Computed values

Task: estimate the r2SCAN+rVV10 result for atomic H adsorbed on β-Si3N4(0001) with 6.0 Si-H and 6.0 NH per nm² (coverage 0.67 per nm²).
Answer: minimum nonbonded H(ads)···H(surf) distance 2.10 Å

Task: estimate the r2SCAN+rVV10 result for SiMe3(OEt) adsorbed on TiN(111), with a full layer of NH in the places of the next N (coverage 1.08 per nm², intact) (remark: an idealized termination).
Answer: minimum nonbonded H(ads)···H(surf) distance 2.02 Å

Task: estimate the r2SCAN+rVV10 result for Si5H12 on hydroxylated α-Al2O3(0001) with 15.3 bridging OH per nm² (coverage 0.73 per nm², intact).
Answer: minimum nonbonded H(ads)···H(surf) distance 1.92 Å and largest change in Si-Si bond length on adsorption 0.013 Å

Task: estimate the r2SCAN+rVV10 result for Ta(NMe2)5 adsorbed on Si(111), with one H on each top Si atom (coverage 0.87 per nm², intact).
Answer: minimum nonbonded H(ads)···H(surf) distance 2.31 Å and largest change in Ta-N bond length on adsorption 0.015 Å

Task: estimate the r2SCAN+rVV10 result for CHF3 adsorbed on 4H-SiC(0001), with one H on each top Si atom (coverage 1.02 per nm², intact).
Answer: minimum nonbonded H(ads)···H(surf) distance 2.54 Å, largest change in C-F bond length on adsorption -0.002 Å and largest change in C-H bond length on adsorption 0.001 Å

Q: What does r2SCAN+rVV10 give for NMe3 adsorbed on Si0.5Ge0.5(100)-(2×1), with one H on each dimer atom (coverage 0.82 per nm², intact) (remark: one random arrangement of the alloy)?
A: The minimum nonbonded H(ads)···H(surf) distance is 2.26 Å and the largest change in C-H bond length on adsorption is 0.014 Å.

Q: What does r2SCAN+rVV10 give for BMe3 adsorbed on amorphous SiO2 with 4.1 OH per nm² (coverage 0.69 per nm², intact) (remark: one small patch, and a learned potential made the glass; the surface is metastable, as it has a lower form)?
A: The minimum nonbonded H(ads)···H(surf) distance is 1.85 Å.

Task: estimate the r2SCAN+rVV10 result for SiMe4 adsorbed on AlN(0001), with NH2 on three in four of the top Al atoms and NH3 on the rest (coverage 1.00 per nm², intact) (remark: the slab has an unscreened polarization field).
Answer: minimum nonbonded H(ads)···H(surf) distance 2.24 Å